First-principles data

Compound; Space group; System; Functional; Remark; Maximum site-projected spin moment [μB]
strontium copper fluoride (Sr2CuF6); Cmce, orthorhombic; neutral Sr vacancy, 36-atom cell; PBEsol; -; 0.368
FeZrBr6; C2/m; S substituting for Br (site 2 of 2), 1 in 24; HSE06; doubtful: the run may have ended in a false, metastable or unconverged electronic or spin state; 3.641
NiTeO4; P-1, triclinic; -; PBEsol; doubtful: it relaxed to a cell whose proportions differ from the given one's by over 8%; 1.441
gadolinium bismuth oxide (GdBiO3); Cm, monoclinic; -; optB86b-vdW+U; -; 6.841
ZnVO3; Cmcm; -; TASK; -; 1.138
Pd9NiIn2; P4/mmm; Fe substituting for Pd (site 3 of 4), 1 in 18; HISS; -; 3.601
vanadium niobium oxide (VNb4O12); P1, triclinic; -; r2SCAN; -; 0.799
beta′-MoO3; -; Ir-for-Mo substitution (site 1 of 2), 1 in 8; r2SCAN; doubtful; 1.004
CsReF6; R-3; (11-20) surface, 12.1 Å film; PBEsol; -; 1.131
antifluorite Mg2Si; -; Nb-for-Mg substitution, 3.85% Nb; mTASK; -; 1.638
Sr2GdO4; Pbam; (100) surface, 15.3 Å film; HSE06; -; 6.832
BaCo2P2O8; P-3, trigonal; -; PBEsol; -; 2.418
NiPSe3; R-3; sheet, 2 layers; r2SCAN+D3(BJ); not the ground state; 1.339
cesium gadolinium telluride (CsGdTe4); P4/nbm, tetragonal; -; HLE17; -; 6.502
nickel vanadium fluoride (NiV2F12); P-1, triclinic; -; r2SCAN+rVV10; -; 1.754
BaV2F6; P-31m; (10-11) surface, 14.3 Å film; HISS; not the ground state; 2.470